First-principles data

r2SCAN run on B1 barium monoxide, (110) in-plane biaxial strain of -0.5% finished: strain-induced change in total energy = 0.577 meV atom⁻¹, average in-plane normal stress (+ tensile, − compressive) = -0.672 GPa
LDA run on Ga2GeTe [I-42d], (001) in-plane biaxial strain of +3% finished: strain-induced change in total energy = 12.15 meV atom⁻¹, average in-plane normal stress (+ tensile, − compressive) = 2.413 GPa
PET-OMAD-S+D3(BJ) (machine-learned potential) run on t-zirconium oxide, [100], [001] shear strain component = +1.5% finished: strain-induced change in total energy = 0.403 meV atom⁻¹, shearing stress (τ) = 0.776 GPa
PET-OMAD-S (machine-learned potential) run on GeSi3 [R3m], (0001) in-plane biaxial strain of +1.6% finished: strain-induced change in total energy = 5.949 meV atom⁻¹, average in-plane normal stress (+ tensile, − compressive) = 2.826 GPa
PBEsol run on rutile stannic oxide, (110) biaxial strain, ε_∥ = +3.6%, ε_⊥ = 0 finished: strain-induced change in total energy = 46.48 meV atom⁻¹, average in-plane normal stress (+ tensile, − compressive) = 15.63 GPa
vdW-DF3-opt1 run on ZnSnP2 [P-4m2], +1% biaxial strain in the (001) plane finished: strain-induced change in total energy = 1.493 meV atom⁻¹, average in-plane normal stress (+ tensile, − compressive) = 1.079 GPa
PBEsol run on InGa3As4 [Pmm2], (010) in-plane biaxial strain of +1% finished: strain-induced change in total energy = 1.936 meV atom⁻¹, average in-plane normal stress (+ tensile, − compressive) = 1.211 GPa
SOGGA run on Ga3AlSb4 [Amm2], +1.2% [001] uniaxial strain finished: strain-induced change in total energy = 0.696 meV atom⁻¹, uniaxial stress (+ tensile, − compressive) = 0.699 GPa
optB88-vdW run on lanthanum diselenide [Immm], (010) in-plane biaxial strain of +1.5% finished: strain-induced change in total energy = 3.111 meV atom⁻¹, average in-plane normal stress (+ tensile, − compressive) = 1.086 GPa
SevenNet-0 (machine-learned potential) run on Ge2Sn5Si [Cmm2], +1.5% biaxial strain in the (001) plane finished: strain-induced change in total energy = 2.901 meV atom⁻¹, average in-plane normal stress (+ tensile, − compressive) = 0.930 GPa
Stillinger-Weber (force field) run on wurtzite ZnSe [P63mc], +1% biaxial strain in the (11-20) plane finished: strain-induced change in total energy = 1.487 meV atom⁻¹, average in-plane normal stress (+ tensile, − compressive) = 1.045 GPa
PBEsol+D3 run on Ca4AsSbO [I4mm], -0.8% biaxial strain in the (100) plane finished: strain-induced change in total energy = 1.158 meV atom⁻¹, average in-plane normal stress (+ tensile, − compressive) = -1.030 GPa
PET-OMAD-S (machine-learned potential) run on SnGeS4 [I-4], (100) in-plane biaxial strain of +4.5% finished: strain-induced change in total energy = 12.26 meV atom⁻¹, average in-plane normal stress (+ tensile, − compressive) = 1.607 GPa
LDA run on Mo2SSeTe2 [R3m], (0001) in-plane biaxial strain of -2.4% finished: strain-induced change in total energy = 16.60 meV atom⁻¹, average in-plane normal stress (+ tensile, − compressive) = -5.434 GPa
SevenNet-0 (machine-learned potential) run on CdGaAlSSe3 [P1], +1% biaxial strain in the (001) plane finished: strain-induced change in total energy = 0.594 meV atom⁻¹, average in-plane normal stress (+ tensile, − compressive) = 0.362 GPa
TM run on ZrSnO4 [I-4m2], (001) in-plane biaxial strain of +2.4% finished: strain-induced change in total energy = 10.87 meV atom⁻¹, average in-plane normal stress (+ tensile, − compressive) = 5.305 GPa
PBEsol+D3(BJ) run on Li2CdSnS4 [I-42m], (001) in-plane biaxial strain of +1.5% finished: strain-induced change in total energy = 1.438 meV atom⁻¹, average in-plane normal stress (+ tensile, − compressive) = 0.724 GPa
WC run on wurtzite magnesium selenide, (10-10) biaxial strain, ε_∥ = +2.4%, ε_⊥ = 0 finished: strain-induced change in total energy = 9.322 meV atom⁻¹, average in-plane normal stress (+ tensile, − compressive) = 2.285 GPa
MACE-MPA-0 (machine-learned potential) run on Ir2Ni [P-3m1], -1% [11-20] uniaxial strain finished: strain-induced change in total energy = 2.025 meV atom⁻¹, uniaxial stress (+ tensile, − compressive) = -4.869 GPa
r2SCAN run on YAgSSe [Cmm2], +0.75% [010] uniaxial strain finished: strain-induced change in total energy = 0.360 meV atom⁻¹, uniaxial stress (+ tensile, − compressive) = 0.662 GPa
GFN1-xTB (tight binding) run on Ag5BrI4 [I4/mmm], -2% biaxial strain in the (110) plane finished: strain-induced change in total energy = 7.999 meV atom⁻¹, average in-plane normal stress (+ tensile, − compressive) = -2.411 GPa
PBEsol run on chalcopyrite CuGaSe2 [I-42d], +1.6% uniaxial strain along [100] finished: strain-induced change in total energy = 0.923 meV atom⁻¹, uniaxial stress (+ tensile, − compressive) = 0.874 GPa
SevenNet-l3i5 (machine-learned potential) run on Sc2Ni2Si [Immm], (001) in-plane biaxial strain of -2.25% finished: strain-induced change in total energy = 12.53 meV atom⁻¹, average in-plane normal stress (+ tensile, − compressive) = -5.936 GPa
GFN1-xTB (tight binding) run on SiGe [R-3m], (0001) biaxial strain, ε_∥ = +1.5%, ε_⊥ = 0 finished: strain-induced change in total energy = 5.737 meV atom⁻¹, average in-plane normal stress (+ tensile, − compressive) = 2.525 GPa